First-principles data

The (001) surface of Au₅Sn₄ intermetallic (I4/m) (film thickness 4.1 Å) was studied in DFT-PBEsol, where its density of states within about 0.2 eV of the Fermi energy equals 0.468 states/eV per atom. Within GAM, the (110) surface of Ir₂Co₃ intermetallic (I4/mmm) (film thickness 7.5 Å) is found to have a density of states within about 0.2 eV of the Fermi energy of 1.311 states/eV per atom, an electron spin polarization in an energy window around EF of -44.94 % and a largest local spin magnetic moment μ_spin of 1.959 μB.